{"compound": "orthorhombic B3N2P", "space_group": "No. 44", "system": "-1.5% biaxial strain in (100), no Poisson relaxation", "method": "DFT (r2SCAN)", "average nearest-neighbor distance [angstrom]": 1.623, "shortest B nearest-neighbour distance [angstrom]": 1.574, "longest B bond length in the first coordination shell [angstrom]": 1.657}
{"compound": "tetragonal RhIrW2", "space_group": "No. 123", "method": "optB88-vdW", "density of states N(E) averaged over approximately E_F ± 0.2 eV [states/eV per atom]": 0.477, "average v_F [10⁵ m/s]": 7.075}
{"compound": "tetragonal HgBeGeSe4", "space_group": "No. 82", "method": "HISS", "theoretical direct band gap [eV]": 2.204, "hole effective mass (harmonic mean over directions) [m_e]": 0.312, "arithmetic mean of the Voigt and Reuss shear moduli [GPa]": 26.88, "E_VRH [GPa]": 67.78, "elastic stiffness constant C11 [GPa]": 70.45, "elastic stiffness constant C12 [GPa]": 31.15}
{"compound": "tetragonal Mg2NaRbP2", "space_group": "No. 99", "method": "CAM-B3LYP", "theoretical direct band gap [eV]": 4.709}
{"compound": "Zr2WIn", "space_group": "P4/mmm", "method": "HISS", "theoretical bandgap energy [eV]": 0.00}
{"compound": "triclinic Pb5Sn3O12", "space_group": "No. 1", "system": "biaxially strained by -0.5% in the (001) plane", "method": "DFT (PBEsol)", "lowest zone-centre optic mode frequency (negative when imaginary) [cm-1]": 43.62}
{"compound": "orthorhombic Ga3Al2N3O3", "space_group": "No. 25", "method": "DFT (r2SCAN)", "E_form [eV atom⁻¹]": -1.62}
{"compound": "orthorhombic GeSiO4", "space_group": "No. 65", "system": "under 8 GPa", "method": "DFT (r2SCAN)", "lowest zone-centre optic mode frequency (negative when imaginary) [cm-1]": 184.8, "average κ_L at 300 K [W/m-K]": 68.16, "average κ_L at 300 K (isotopically pure) [W/m-K]": 72.33}